Computed values

| Formula | Theory | ΔE_ads(OH) at the RPBE level [eV] |
|---|---|---|
| (0001) hexagonal UPt3 surface | RPBE | -0.98 |